sX-LDA run on Rb₂CdF₄ (rubidium cadmium fluoride) (I4/mmm, no. 139), (001) facet, thickness t = 13.8 Å finished: ionization energy = 7.8 eV
r²SCAN run on Br₆Li₂RbSb (R3̄, no. 148), (101̄0) facet, thickness t = 7.9 Å finished: CBM depth below vacuum = 4.5 eV
PET-OMAD-S (machine-learned potential) run on intermetallic Pd₅AgSn₃ (P6₃/mcm, no. 193), neutral Pd vacancy (11-fold site), supercell size: 36 atoms, reference: pure elements finished: E_f = 0.7 eV
rMS-RPBEl run on BaHfAs₂ (barium hafnium arsenide) (P6₃/mmc, no. 194) finished: electronic DOS in a window of about ±0.2 eV centered on the Fermi energy = 0.173 states/eV per atom
PBEsol+DMFT run on RbCoO6I (P312) finished: largest lasting magnetic moment of any d shell in the paramagnetic regime = 0.982 Bohr magnetons, largest instantaneous d-electron local moment = 1.546 Bohr magnetons
r²SCAN run on intermetallic Hf₅TiRh₄ (P4/mmm, no. 123) finished: electronic DOS in a window of about ±0.2 eV centered on the Fermi energy = 0.771 states/eV per atom
PBEsol run on BNbO₄ (F4̄3m, no. 216), (110) facet, thickness t = 8.1 Å finished: CBM depth below vacuum = 5.2 eV
rSCAN run on GeNi₄Si (P4mm, no. 99), neutral Si vacancy, 24-atom simulation cell finished: electronic DOS in a window of about ±0.4 eV centered on the Fermi energy = 0.543 states/eV per atom
PBEsol+SOC run on Na₂YTlBr₆ (sodium yttrium thallium bromide) (R3, no. 146), Co substitutional on Tl, 1 of 4 replaced finished: net magnetic moment of the simulation cell (spin only) = 2.002 Bohr magnetons, largest local magnetic moment (spin contribution) = 1.897 Bohr magnetons, largest magnitude of the atomic orbital moment μ_L = 0.174 Bohr magnetons
WC run on Fe3In (P63/mmc) finished: theoretical energy band gap = 0.0 eV
rev-vdW-DF2 run on RhPtGe2 (Pmn21), (010) surface, 11.1 Å film finished: electronic DOS in a window of about ±0.2 eV centered on the Fermi energy = 0.557 states/eV per atom
PBEsol+DMFT run on Hf₃NiO (hafnium nickel oxide) (Cmcm, no. 63) finished: largest lasting magnetic moment of any d shell in the paramagnetic regime = 0.029 Bohr magnetons, largest instantaneous d-electron local moment = 1.064 Bohr magnetons, QP mass enhancement = 1.050
SG4 run on HgBiAs (mercury bismuth arsenide) (R3m, no. 160), (112̄0) facet, thickness t = 10.0 Å finished: ionization energy = 4.1 eV
r²SCAN run on Sr₂CaCu₃O₆ (strontium calcium copper oxide) (C2/m, no. 12) finished: crystal density = 5.485 g/cm³, average nearest-neighbor distance ⟨d_NN⟩ = 2.089 Å, lattice parameter a = 8.706 Å, b-axis lattice constant = 5.493 Å, lattice parameter c = 6.416 Å, cell angle beta (conventional cell) = 97.93 deg
r²SCAN run on Sn3Si2CGe4 (C2) finished: crystal density = 5.319 g/cm³, average nearest-neighbor distance ⟨d_NN⟩ = 2.258 Å, lattice parameter a = 12.36 Å, b-axis lattice constant = 5.655 Å, lattice parameter c = 8.878 Å, cell angle beta (conventional cell) = 134.0 deg
r2SCAN+rVV10 run on BrClGe (Pmn2₁, no. 31), Au substitutional on Ge, 1 of 8 replaced finished: lattice parameter a = 3.832 Å, b-axis lattice constant = 6.876 Å, lattice parameter c = 6.506 Å, average distance from the dopant site to its 6 nearest neighbors = 2.883 Å, volume change per atom = -1.987 %